Simulation summary

CuPd5AuSn (Amm2) / DFT (r2SCAN) / average distance between Pd and its 12 nearest neighbours 2.801 angstrom
Au4LiPd2 (Immm) / DFT (r2SCAN) / average distance between Pd and its 12 nearest neighbours 2.841 angstrom
CrRu6Pd2 (Immm) / DFT (PBEsol) / average distance between Pd and its 12 nearest neighbours 2.694 angstrom
Fe5CoPd2Pt2 (Pmm2) / DFT (r2SCAN) / average distance between Pd and its 12 nearest neighbours 2.687 angstrom
FeCo4NiPd2 (Cm) / DFT (r2SCAN) / average distance between Pd and its 12 nearest neighbours 2.599 angstrom / average distance between Ni and its 12 nearest neighbours 2.580 angstrom
Mo2W2Pd7Pt (Pmm2) / DFT (r2SCAN) / average distance between Pd and its 12 nearest neighbours 2.764 angstrom
Ni3PdAu2Zn2 (Fmmm) / DFT (r2SCAN) / average distance between Pd and its 12 nearest neighbours 2.673 angstrom